DFT results

- AgCu3Al12 (Fmmm): HSE03 density of states within about 0.4 eV of the Fermi energy 0.261 states/eV per atom
- Rh3Ni2CuAl6 (C2/m), Pd_Rh defect (site 1 of 2), 1 in 9: HSE06 density of states within about 0.4 eV of the Fermi energy 0.322 states/eV per atom
- MgZnSSe (P63mc), (10-10) surface, 6.9 Å film: HLE16 electron affinity (EA) 4.2 eV
- Fe2CoNi (R3m), (11-20) surface, 4.9 Å film: HISS maximum site-projected spin moment 3.371 Bohr magnetons
- HgTlCl(100) surface (P4/nmm), 8.7 Å film: HSE12 electron affinity (EA) 3.4 eV
- Hf5Mn4Ru(110) surface (P4/mmm), 6.7 Å film: HSE06 density of states within about 0.2 eV of the Fermi energy 0.623 states/eV per atom, DOS spin polarization near EF -22.52 %, maximum site-projected spin moment 4.042 Bohr magnetons
- Ta2WSi2(100) surface (P4/mbm), 13.1 Å film: r²SCAN density of states within about 0.2 eV of the Fermi energy 0.381 states/eV per atom
- PtNi2Si4 (R-3m), (11-20) surface, 9.2 Å film: LDA (remark: doubtful) density of states within about 0.2 eV of the Fermi energy 0.281 states/eV per atom
- NbCoAl(010) surface (Pnma), 7.7 Å film: HSE06 calculated band gap 0.0 eV
- PdFeOTe (P4/nmm): PBEsol+DMFT largest paramagnetic-state d-shell local moment at long times 3.114 Bohr magnetons, instantaneous d-shell moment (maximum over sites) 3.257 Bohr magnetons
- AgAlSeSO8 (Cm): CAM-B3LYP (remark: doubtful: it includes the strain energy of another functional's geometry) formation energy referenced to the C2/m phases of AgAlSe2O8 and AgAlS2O8 8.244 meV/atom
- SrYO (P-1): r²SCAN density of states within about 0.4 eV of the Fermi energy 0.677 states/eV per atom
- L12 TaIr3 (Pm-3m), Ag_Ir defect, 1 in 24: vdW-DF-cx (remark: doubtful: it includes the strain energy of another functional's geometry) ΔE_sub 2.1 eV
- Mg6LaCu2 (P4/mmm), Ca substituting for Mg (site 2 of 3), 1 in 24: PBEsol density of states within about 0.4 eV of the Fermi energy 0.566 states/eV per atom
- MoIr3 (P63/mmc): r2SCAN+SOC (remark: doubtful: it includes the strain energy of another functional's geometry) formation energy -0.3 eV atom⁻¹
- B-Nb2O5 (C2/c), Ni substituting for Nb, 1 in 8: r²SCAN ΔE_sub 10.0 eV
- Pd7Cu4Ga (P-3m1), (10-10) surface, 11.0 Å film: HISS work function φ 4.7 eV
- sodium orthothioborate (Na3BS3) (C2/c), neutral F_i defect, 28-atom cell: vdW-DF-cx calculated widest gap in the density of states around EF 2.733 eV, calculated gap between the highest occupied and lowest unoccupied levels 0.000 eV
- MgScPt(10-10) surface (P-62m), 12.3 Å film: PBEsol surface energy 1.3 J m-2
- MgCrO3 (R-3), Bi_Cr defect, 1 in 8: PBEsol ΔE_sub 3.5 eV
- La2CuZn4Al3 (P-4m2), neutral Al_La defect, 30-atom cell: rVV10 density of states within about 0.4 eV of the Fermi energy 0.450 states/eV per atom
- KNa2H3Cl6 (C2/m): PET-OMAD-S (machine-learned potential) bulk elastic modulus 14 GPa
- TaVGe (P4/nmm), neutral Ge_V defect, 24-atom cell, from the pure elements: PET-OMat-S (machine-learned potential) E_f 1.6 eV
- Hf3S2Se2Te2 (C2), two-dimensional structure, 1 layer: HSE06+D3 electron affinity (EA) 4.8 eV
- Hf6Zr2CN7 (Pmmm), neutral v_Zr defect (next to 2 C and 4 N), 32-atom cell: r²SCAN density of states within about 0.4 eV of the Fermi energy 0.231 states/eV per atom
- LaRh6Ge3As (P-6m2), Bi_Ge defect, 1 in 9: r²SCAN unit-cell parameter a 7.222 Å, lattice parameter c 3.922 Å, average distance from the dopant site to its 6 nearest neighbors 2.678 Å, ΔV/V (per-atom volumes) 2.229 %
- Hf2ZrNi (Pnma): WC density of states within about 0.4 eV of the Fermi energy 1.052 states/eV per atom
- potassium hydrogen sulfide (KHS) (R3m), (11-20) facet, 9.8 Å film: LDA calculated minimum direct energy gap 2.875 eV
- WMo3Se4Te4 (Cm), two-dimensional structure, 1 layer: r2SCAN+D3(BJ)-ATM average electron effective mass 0.53 m0
- Zn5SSe3Te(11-20) surface (R3m), 6.0 Å film: PBEsol+D3(BJ) (remark: doubtful: it includes the strain energy of another functional's geometry) surface energy 0.7 J m-2
- lithium hexafluoroplumbate (Li2PbF6) (P-31m), (11-20) facet, 7.6 Å film: HSE06 ionisation energy 9.2 eV
- Mo3Si4 (I4/mmm), neutral v_Mo defect (10-fold site), 35-atom cell, Si-rich: PET-OMAD-S (machine-learned potential) E_f 2.7 eV